Simulation summary

Formula; System; Functional; Remark; Result
(111) face of silicon capped with hydrogen atoms; "reaction Si2H6(g) + H* → SiH3* + SiH4(g) (exchange with a surface group; the molecule's Si atom gives one of its own H atoms to the leaving group, and takes the surface's) at a surface Si atom, 1.15 nm² cell"; transition-state theory on rev-vdW-DF2//r2SCAN+rVV10; "not checked against measurements; a higher saddle may lie on the way"; "log₁₀ of the rate of crossing the barrier from the gas, per free site, in s⁻¹, at p = 1 Torr and T = 400 °C -8.2; log₁₀ of the rate of crossing the barrier from the gas, per free site, in s⁻¹, at p = 1 Torr and T = 600 °C -5.6; log₁₀ of the rate of crossing the barrier from the gas, per free site, in s⁻¹, at p = 1 Torr and T = 800 °C -4.0; log₁₀ of the rate of crossing the barrier from the gas, per free site, in s⁻¹, at p = 1 Torr and T = 1000 °C -2.8; log k (base 10, s⁻¹) referenced to the adsorbed state, T = 400 °C 0.0"
(101) surface of α-cristobalite SiO₂ with a single-silanol density of 4.9 nm⁻²; "etch step (*O)SiF3 + CH2F2(g) → *OCH2F + SiF4(g) (CH2F2 breaking the last Si-O back bond; once the site has reacted with 2 HF), 1.63 nm² cell"; transition-state theory on HSE06-D3(BJ)//r2SCAN+rVV10 with a ωB97M-V cluster correction; r2SCAN+rVV10 missed its lab check on barriers; "base-10 logarithm of the reaction rate in s⁻¹ per unoccupied site, starting from the gaseous reactant at 1 Torr and 25 °C -37.5; base-10 logarithm of the reaction rate in s⁻¹ per unoccupied site, starting from the gaseous reactant at 1 Torr and 250 °C -21.5; base-10 logarithm of the reaction rate in s⁻¹ per unoccupied site, starting from the gaseous reactant at 1 Torr and 600 °C -12.7; decadic logarithm of the barrier-crossing rate constant in s⁻¹ from the adsorbed state at 25 °C -31.7; decadic logarithm of the barrier-crossing rate constant in s⁻¹ from the adsorbed state at 250 °C -13.8; decadic logarithm of the barrier-crossing rate constant in s⁻¹ from the adsorbed state at 600 °C -4.2"